First-principles data

In₅IrSm₃ (No. 189) by r²SCAN => modulus of rigidity 41 GPa, E 103 GPa